* a-InGaZnO4:H_i, H bound to Ga/Zn at 1.60/1.77 Å, q = -1, no O closer to H than the one at 2.64 Å: DFT (r2SCAN) (remark: a learned potential made the glass; this method's wavenumbers just missed their lab check) highest H vibrational frequency in the harmonic approximation 1775 1/cm, net atomic charge of H from Bader analysis -0.43 e